compound; space group; case; functional; result
Ca4MgAg; P4/mmm, tetragonal; Au_Ag center, 1 in 4; mBEEF; density of states within about 0.4 eV of the Fermi energy 0.830 states/eV per atom
Pd2P; Cmc21; Te substituting for P (9-fold site), 25% Te; DFT-r2SCAN; density of states within about 0.4 eV of the Fermi energy 0.358 states/eV per atom
Ba5Pt2In; Fmmm, orthorhombic; Ge_In center, 1 in 4; r²SCAN-L; density of states within about 0.4 eV of the Fermi energy 0.726 states/eV per atom
GaSiTe4; I-4; -; r²SCAN+SOC; density of states within about 0.4 eV of the Fermi energy 0.564 states/eV per atom
V4InC2Sb; P-6m2; Zn substituting for In, 1 in 4; HISS; density of states within about 0.4 eV of the Fermi energy 0.432 states/eV per atom
Hf2Pt9Ga; P4/mmm, tetragonal; Vac_Pt (q = 0) center (site 1 of 4), 24-atom cell; DFT-HSE06; density of states within about 0.4 eV of the Fermi energy 0.293 states/eV per atom
SnSi3CGe3; Pm, monoclinic; P_Ge center (site 3 of 6), 1 in 12; DFT-PBEsol; density of states within about 0.4 eV of the Fermi energy 0.130 states/eV per atom
Ta4NbMo2C7; Cm; neutral C vacancy (next to 1 Mo, 2 Nb and 3 Ta), 42-atom cell; r²SCAN+SOC; density of states within about 0.4 eV of the Fermi energy 0.381 states/eV per atom
CrSi4P4; P1; Pb substituting for P (site 1 of 4), 1 in 16; DFT-PBEsol; "density of states within about 0.4 eV of the Fermi energy 0.253 states/eV per atom; total magnetization of the cell 8.995 μ_B; maximum site-projected spin moment 2.069 μ_B"
RuIrPd; P3m1, trigonal; Vac_Ir (q = 0) center (site 1 of 2), 54-atom cell; optPBE-vdW; density of states within about 0.4 eV of the Fermi energy 1.113 states/eV per atom
MgRh2Ni; I-4m2, tetragonal; Mg_Rh (q = 0) center (site 1 of 2), 32-atom cell; DFT-HSE06; density of states within about 0.4 eV of the Fermi energy 0.525 states/eV per atom
Zr4Ag; I4/mmm; -; DFT-PBEsol; density of states within about 0.4 eV of the Fermi energy 0.953 states/eV per atom
V13Pd3; Amm2; neutral V vacancy (site 4 of 7), 32-atom cell; vdW-DF3-opt1; density of states within about 0.4 eV of the Fermi energy 1.130 states/eV per atom
ordered Mo0.5W1.5S3; Pm, monoclinic; -; DFT-PBEsol; "density of states within about 0.4 eV of the Fermi energy 0.372 states/eV per atom; energy of mixing ΔE_mix (reference states: Mo2S3 and W2S3, both in space group P21/m) -7.941 meV per atom"
AgAl7; Fm-3m, cubic; Pd_Ag center, 1 in 4; DFT-r2SCAN; density of states within about 0.4 eV of the Fermi energy 0.336 states/eV per atom
monoclinic BaBiO3; C2/m, monoclinic; Mo_Bi center (site 1 of 2), 1 in 6; WC; density of states within about 0.4 eV of the Fermi energy 0.103 states/eV per atom